the gas-phase insertion reaction of SiHCl with WCl5 giving W(SiHCl2)Cl4 was studied in ωB97X-D3(BJ) (remark: the bond is only partly broken in the product), where its charge on the tungsten centre in the product by Hirshfeld partitioning equals 0.36 e and its charge on the silicon centre in the product by Hirshfeld partitioning equals 0.24 e.